DFT results

At the PET-MAD scaled to r2SCAN, in a cluster expansion on structures that the potential relaxed and DFT didn't level, cubic NbTc2Ge in No. 225 (pair: Ge Nb) shows a critical temperature for disordering from a machine-learned interatomic potential's cluster expansion, scaled to density functional theory of 820 K, an onset temperature of the fully disordered phase (DFT-scaled ML-potential cluster expansion) of 870 K, an antisite concentration at 1000 K from a DFT-scaled cluster expansion of a machine-learned potential of 48.8 % and an E_ord (MLIP-CE, scaled to DFT) of 32 meV atom⁻¹.
According to PET-MAD scaled to r2SCAN, in a cluster expansion on structures that the potential relaxed and DFT didn't, triclinic Y5RuGa in No. 2 (pair: Ga Ru) has a critical temperature for disordering from a machine-learned interatomic potential's cluster expansion, scaled to density functional theory of 526 K, an onset temperature of the fully disordered phase (DFT-scaled ML-potential cluster expansion) of 571 K, an antisite concentration at 1000 K from a DFT-scaled cluster expansion of a machine-learned potential of 49.9 % and an E_ord (MLIP-CE, scaled to DFT) of 15 meV atom⁻¹.
At the PET-MAD scaled to r2SCAN, in a cluster expansion on structures that the potential relaxed and DFT didn't level, orthorhombic MgPdAl2 in No. 63 (pair: Al Mg) shows a critical temperature for disordering from a machine-learned interatomic potential's cluster expansion, scaled to density functional theory of 3489 K, an antisite concentration at 1000 K from a DFT-scaled cluster expansion of a machine-learned potential of 0.6 % and an E_ord (MLIP-CE, scaled to DFT) of 141 meV atom⁻¹.
At the PET-MAD scaled to r2SCAN, in a cluster expansion on structures that the potential relaxed and DFT didn't level, tetragonal Na2Sr2Hg in No. 139 (pair: Na Sr) shows a critical temperature for disordering from a machine-learned interatomic potential's cluster expansion, scaled to density functional theory of 2350 K, an antisite concentration at 1000 K from a DFT-scaled cluster expansion of a machine-learned potential of 2.4 % and an E_ord (MLIP-CE, scaled to DFT) of 109 meV atom⁻¹.